Simulation summary

- InAl2N3 [I-4m2], -1.5% uniaxial strain along [110]: DFT-PBEsol (remark: without LO-TO splitting) highest-frequency Γ mode without LO–TO splitting 722 cm⁻¹
- magnesium selenate [Pmn2_1]: r2SCAN+D3(BJ) hole effective mass m_h* harmonically averaged over directions 2.285 m_e, total energy with respect to the Cmcm structure 35.45 meV/atom
- ZrNiGe2 [P4/nmm]: MACE-MPA-0 (machine-learned potential) elastic stiffness c44 92.99 GPa, Poisson's ratio (Voigt–Reuss–Hill average) 0.245, polycrystalline longitudinal elastic wave velocity v_l 5.324 km s⁻¹, aggregate shear-wave velocity V_S 3.093 km s⁻¹, Debye temperature Θ_D from the average sound velocity 402.3 K
- Sc5Nb2O12 [C2/m], on the lattice of La5Nb2O12: DFT-HSE06 (remark: doubtful: a missing or small moment may come from starting with too little spin, or none) calculated E_g 0.0 eV
- Cr4PdGaS8 [F-43m]: DFT-PBEsol (remark: without LO-TO splitting) highest-frequency Γ mode without LO–TO splitting 419 cm⁻¹
- AlInGa2P3As [Cm]: DFT-PBEsol calculated direct gap E_g,dir 1.212 eV
- Sr6AsP3 [Cm]: DFT-PBEsol (remark: doubtful) static k value 18
- Rb3CuI2 [Immm]: DFT-HSE06 average volume per atom 51 Å³/atom